compound  functional  remark  result  expt.
F-43m ScPtSb (110)/Fm-3m Xe (110) heterostructure  r²SCAN+rVV10 with HSE06 band edges  -  valence band offset (ScPtSb relative to Xe) 5.08 eV; conduction band offset (ScPtSb relative to Xe) -1.11 eV  -
R-3m BaGeF6 (11-20)/P-3m1 HfS2 (0001) heterostructure  r²SCAN+rVV10 with HSE06 band edges  -  valence band offset (BaGeF6 relative to HfS2) -3.86 eV; conduction band offset (BaGeF6 relative to HfS2) 2.84 eV  -
P4/nmm LaOF (001)/Pa-3 ZnSe2 (100) heterostructure  r²SCAN+rVV10 with HSE06 band edges  -  valence band offset (LaOF relative to ZnSe2) -2.29 eV; conduction band offset (LaOF relative to ZnSe2) 2.46 eV  -
I41/a CaWO4 (001)/P4/mbm RbAlF4 (001) heterostructure  r²SCAN+rVV10 with HSE06 band edges  -  valence band offset (CaWO4 relative to RbAlF4) -1.01 eV; conduction band offset (CaWO4 relative to RbAlF4) -5.09 eV  -
Fm-3m HgF2(111) on P63/mmc WSe2(0001)  r²SCAN+rVV10 with HSE06 band edges  -  valence band offset (HgF2 relative to WSe2) -2.41 eV; conduction band offset (HgF2 relative to WSe2) -1.34 eV  -
Pmn21 Cu3PSe4 (010)/R-3m RbLaO2 (0001) heterostructure  r²SCAN+rVV10 with HSE06 band edges  -  valence band offset (Cu3PSe4 relative to RbLaO2) -0.216 eV; conduction band offset (Cu3PSe4 relative to RbLaO2) -3.89 eV  -
F-43m BeTe (100)/I41/a BaWO4 (001) heterostructure  r²SCAN+rVV10 with HSE06 band edges  -  valence band offset (BeTe relative to BaWO4) 4.68 eV; conduction band offset (BeTe relative to BaWO4) 0.849 eV  -
P63/mmc WSe2 (0001)/P63/mmc MoSe2 (0001) heterostructure, fit 2  r²SCAN+rVV10 with HSE06 band edges  -  valence band offset (WSe2 relative to MoSe2) 0.235 eV; conduction band offset (WSe2 relative to MoSe2) 0.249 eV  the interface of WSe2 with MoSe2: valence band offset 0.3 eV (in size, atomically thin van der Waals heterostructure, submicrometer ARPES)
F-43m ZnTe(110) on Fd-3m C(110)  r²SCAN+rVV10 with HSE06 band edges  -  valence band offset (ZnTe relative to C) 0.192 eV; conduction band offset (ZnTe relative to C) -3.08 eV  -
R3c ZnSnO3 (11-20)/Pm-3m SrTiO3 (110) heterostructure  r²SCAN+rVV10 with HSE06 band edges  -  valence band offset (ZnSnO3 relative to SrTiO3) -0.166 eV; conduction band offset (ZnSnO3 relative to SrTiO3) -0.356 eV  -
Fm-3m RbI (110)/Ima2 Ca2Al2O5 (010) heterostructure  r²SCAN+rVV10 with HSE06 band edges  -  valence band offset (RbI relative to Ca2Al2O5) -0.139 eV; conduction band offset (RbI relative to Ca2Al2O5) -0.822 eV  -
Fd-3m Ge (111)/P2/c MgWO4 (010) heterostructure  r²SCAN+rVV10 with HSE06 band edges  -  valence band offset (Ge relative to MgWO4) 4.23 eV; conduction band offset (Ge relative to MgWO4) 0.0840 eV  -
Pnma CaMnO3 (001)/R3c BiAlO3 (11-20) heterostructure  r²SCAN+rVV10 with HSE06 band edges  -  valence band offset (CaMnO3 relative to BiAlO3) -0.488 eV; conduction band offset (CaMnO3 relative to BiAlO3) -2.26 eV  -
I4/mmm Sr2TiO4(001) on I4/mmm K2HgO2(001), fit 2  r²SCAN+rVV10 with HSE06 band edges  -  valence band offset (Sr2TiO4 relative to K2HgO2) -0.0711 eV; conduction band offset (Sr2TiO4 relative to K2HgO2) 0.177 eV  -
C2/c Y2SiO5 (10-1)/Pnma Ca2GeO4 (101) heterostructure  r²SCAN+rVV10 with HSE06 band edges  -  valence band offset (Y2SiO5 relative to Ca2GeO4) 0.449 eV; conduction band offset (Y2SiO5 relative to Ca2GeO4) 1.56 eV  -
Pca21 Bi2MoO6 (100)/P21/c La2Si2O7 (011) heterostructure  r²SCAN+rVV10 with HSE06 band edges  -  valence band offset (Bi2MoO6 relative to La2Si2O7) 0.211 eV; conduction band offset (Bi2MoO6 relative to La2Si2O7) -3.69 eV  -
R-3m RbHoS2(0001) on Cmcm Ta3N5(001)  r²SCAN+rVV10 with HSE06 band edges  4f levels left out  valence band offset (RbHoS2 relative to Ta3N5) 1.88 eV; conduction band offset (RbHoS2 relative to Ta3N5) 2.80 eV  -
I4/mmm Ba2ZrO4 (001)/Fm-3m NaF (100) heterostructure  r²SCAN+rVV10 with HSE06 band edges  -  valence band offset (Ba2ZrO4 relative to NaF) 3.75 eV; conduction band offset (Ba2ZrO4 relative to NaF) -0.477 eV  -
Fm-3m Mg2Si (110)/I-42d CuInSe2 (101) heterostructure  r²SCAN+rVV10 with HSE06 band edges  -  valence band offset (Mg2Si relative to CuInSe2) 0.601 eV; conduction band offset (Mg2Si relative to CuInSe2) 0.397 eV  -
P213 RuGe (100)/Pnma CaH2 (100) heterostructure  r²SCAN+rVV10 with HSE06 band edges  -  valence band offset (RuGe relative to CaH2) 2.02 eV; conduction band offset (RuGe relative to CaH2) -1.56 eV  -
F-43m ScPdSb(110) on I4/m Ga2Te5(101)  r²SCAN+rVV10 with HSE06 band edges  -  valence band offset (ScPdSb relative to Ga2Te5) 1.12 eV; conduction band offset (ScPdSb relative to Ga2Te5) 0.0277 eV  -
I41/amd TbPO4 (100)/F-43m ScPtSb (110) heterostructure  r²SCAN+rVV10 with HSE06 band edges  4f levels left out  valence band offset (TbPO4 relative to ScPtSb) -4.83 eV; conduction band offset (TbPO4 relative to ScPtSb) 2.30 eV  -
Fm-3m BaF2 (111)/Pmna PdP2O6 (210) heterostructure  r²SCAN+rVV10 with HSE06 band edges  -  valence band offset (BaF2 relative to PdP2O6) -1.90 eV; conduction band offset (BaF2 relative to PdP2O6) 2.99 eV  -
Pm-3m LaAlO3(110) on F-43m HfPdSn(110)  r²SCAN+rVV10 with HSE06 band edges  -  valence band offset (LaAlO3 relative to HfPdSn) -3.66 eV; conduction band offset (LaAlO3 relative to HfPdSn) 0.630 eV  -
F-43m AlSb (100)/F-43m ScNiSb (100) heterostructure, fit 3  r²SCAN+rVV10 with HSE06 band edges  -  valence band offset (AlSb relative to ScNiSb) -0.359 eV; conduction band offset (AlSb relative to ScNiSb) 0.835 eV  -
P42/mnm SnO2 (100)/P21/c Ca3WO6 (010) heterostructure, fit 2  r²SCAN+rVV10 with HSE06 band edges  -  valence band offset (SnO2 relative to Ca3WO6) 0.462 eV; conduction band offset (SnO2 relative to Ca3WO6) -1.30 eV  -
I4/mmm Th2N2Te (103)/Pm-3m BaSnO3 (110) heterostructure  r²SCAN+rVV10 with HSE06 band edges  -  valence band offset (Th2N2Te relative to BaSnO3) 2.88 eV; conduction band offset (Th2N2Te relative to BaSnO3) 2.34 eV  -
Pnma Ca2SiO4 (010)/P63mc ZnO (11-20) heterostructure, fit 2  r²SCAN+rVV10 with HSE06 band edges  -  valence band offset (Ca2SiO4 relative to ZnO) -0.194 eV; conduction band offset (Ca2SiO4 relative to ZnO) 3.21 eV  -
P63/mmc CuAlO2 (11-20)/P63mc AlN (11-20) heterostructure  r²SCAN+rVV10 with HSE06 band edges  -  valence band offset (CuAlO2 relative to AlN) 1.00 eV; conduction band offset (CuAlO2 relative to AlN) -1.14 eV  -
Cm AlGa3N4 (010) [wurtzite (11-20)]/Pmc21 InGaN2 (010) [wurtzite (10-10)] heterostructure  r²SCAN+rVV10 with HSE06 band edges  -  valence band offset (AlGa3N4 relative to InGaN2) -0.457 eV; conduction band offset (AlGa3N4 relative to InGaN2) 1.68 eV  -
Cmc21 Ca3Ti2O7 (100)/P63mc GaN (11-20) heterostructure  r²SCAN+rVV10 with HSE06 band edges  -  valence band offset (Ca3Ti2O7 relative to GaN) -2.22 eV; conduction band offset (Ca3Ti2O7 relative to GaN) -1.39 eV  -
I4/mmm CaO2(001) on R-3m MgAl2Se4(0001)  r²SCAN+rVV10 with HSE06 band edges  -  valence band offset (CaO2 relative to MgAl2Se4) -1.15 eV; conduction band offset (CaO2 relative to MgAl2Se4) 2.00 eV  -